Calculated properties

[PBEsol (partly with r2SCAN force constants) + T-matrix and Boltzmann transport] β-Ga2O3 (C2/m), Ir on Ga's site, octahedral Ga site, neutral, 1e20 defects/cm³ (remark: the same calculation in r2SCAN missed its lab check; the longest shear waves are probably too slow): average rate of phonon scattering by defects at 1 THz = 0.43 ns⁻¹